Simulation summary

r2SCAN+rVV10 predicts that CaY2S4 (space group P2/m) has a magnetic moment of 0.0 μB per atom.
r²SCAN predicts that the (10-1) surface of K4PbO4 (space group P-1) has a surface energy of 0.4 J/m².
r²SCAN predicts that La2SiO4 (space group P1) has a formation energy of -3.3 eV per atom.
r²SCAN predicts that Rb3KAl4F16 (space group P-4) has a formation energy of -3.6 eV per atom.
r2SCAN+U gives Zn7Fe22O40 (space group Cm) a shear modulus of 71 GPa and a Young's modulus of 189 GPa.
r2SCAN+rVV10 predicts that CrHfTiO7 (space group P-3) has a formation energy of -2.7 eV per atom.
r²SCAN gives the (11-1) surface of La5Ta2O12 (space group C2/m) a surface energy of 0.9 J/m².
r²SCAN predicts that ZrGaGe6 (space group Pmma) has a formation energy of -0.1 eV per atom.
r²SCAN gives ScTi4Co3Pd12 (space group R3m) a lowest optical vibration at Γ of 69 cm⁻¹ and a highest vibration at Γ, without the longitudinal shift of 271 cm⁻¹.
r²SCAN predicts that ScMnC2 (space group P63/mmc) has a formation energy of -0.4 eV per atom.
r²SCAN predicts that Al2RhO5 (space group Pnnm) (remark: the magnetic order is undecided) has a magnetic moment of 0.1 μB per atom.
r²SCAN predicts that Mn2Si3O8 (space group P-4) has a magnetic moment of 0.0 μB per atom.
PBEsol predicts that Ti8MnAl7 (space group I4/mmm) has a formation energy of -0.4 eV per atom.
r²SCAN gives Na3Mn2P3 (space group Cmcm) a calculated band gap of 0.5 eV.
the RPA on the spins' coupling (on r2SCAN+U's orbitals) gives Al2Mo4O9 (space group P-3c1) a lead of parallel spins by the RPA of -660 meV per magnetic atom.
r2SCAN+rVV10 predicts that Rh5As2 (space group P63cm) has a volume of 14 Å³ per atom.
r²SCAN gives CaCo2Zn3 (space group P6/mmm) a volume of 16 Å³ per atom.
r2SCAN+D4 predicts that the (110) surface of Li2CdGe (space group Fm-3m) has a work function of 3.6 eV.
r²SCAN gives Sr2Lu2O5 (space group Pbam) (spin polarisation off) a density of 7.49 g/cm³ and a cohesive energy of 6.38 eV/atom.
r²SCAN predicts that Mn3SiC (space group Cmcm) has a shear modulus of 91 GPa and a Young's modulus of 235 GPa.
r2SCANh predicts that LaSc(BH4)6 (space group R32) has a mean energy to give off all its H2 of 0.35 eV per molecule and a mass that it can give off as H2 of 8.86 %.
r²SCAN predicts that ScFe4B (space group P6/mmm) has a volume of 12 Å³ per atom.
r²SCAN gives Y2TiN2 (space group C2) a formation energy of -1.6 eV per atom.
r²SCAN gives the (113) surface of Rh6BeAl5 (space group P4/mmm) a work function of 4.8 eV.
G0W0@r2SCAN predicts that Mg2AlNbO6 (space group R3) has a calculated excess of the least direct gap over the band gap by G0W0, before the exciton of 0.20 eV.
r²SCAN gives Cr3Ge2Te4 (space group Cm) a volume of 26 Å³ per atom.
HSE06 gives Ca2VO4 (space group Pbca) a volume of 12 Å³ per atom.
r²SCAN gives TiCu3Au2 (space group Cmcm) a largest atomic moment of 0.69 μB, a magnetisation of 0.00 T, a size of the spin polarisation at Fermi level of 0.00 % and a lead of parallel spins over the best other order of -18 meV per magnetic atom.
r2SCAN+U predicts that CaTiO2 (space group R-3m) has a formation energy of -2.9 eV per atom.
r²SCAN predicts that the (001) surface of NaV4S8 (space group Cm) has a surface energy of 0.2 J/m².
r2SCAN+rVV10 predicts that NdAlBi2 (space group I4122) (remark: 4f moments left out) has a magnetic moment of 0.0 μB per atom.
PBEsol+DMFT at 600 K with a fixed double counting gives Ti3Fe4Ge (space group Im-3m) (double counting: fixed, bands: pbesol, kelvin: 600) a magnetic ions' share of the states at the poorer edge of the gap by DMFT, taken as 0 if there is no gap or a wide band sets it of 0.00 %.